Calculated properties

Formula & Case & Functional & Remark & Result \\
\hline
Si(100)-(2×1), with one NH2 and one H on each dimer, and every NH2 on the same side of the row & band of the antisymmetric N-H stretch of NH2 bonded to Si (4 modes per cell) at the reacting site before the step N-H* + MoO2Cl2 → N-MoO2Cl* + HCl, 1.2 nm² cell & DFT-PBEsol & - & intensity-weighted ⟨ν̃_harm⟩ 3485 1/cm \\
amorphous SiO2 with 4.1 OH/nm² & band of the O-H stretch of hydrogen-bonded OH bonded to Si (one mode per cell) at the reacting site before the step O-H* + (O)2HfCl2* → (O)3HfCl* + HCl (earlier: HfCl4 binds at O-H and loses Cl as HCl, then the grafted group loses Cl as HCl to another O-H), 1.5 nm² cell & r2SCAN+rVV10 & such values missed their lab check in r2SCAN+rVV10; one small patch, and a learned potential made the glass & harmonic wavenumber 3611 1/cm; harmonic wavenumber after deuteration (H → D) 2631 1/cm \\